Simulation summary

PET-OMAD-S (machine-learned potential) predicts that Ti3Au3Zn3Al2Ga (P-1) (ordered P-1 structure with 56% unlike-atom pairs) has a relative energy vs. the P-1 ordering with 67% heteroatomic pairs of -1.277 meV per atom.
HSE06 gives Mg3Zr2TaZn3Sn3 (P-1) (P-1 order with 56% unlike pairs) (remark: doubtful: it includes the strain energy of another functional's geometry) a relative energy vs. the P-1 ordering with 67% heteroatomic pairs of -1.887 meV per atom.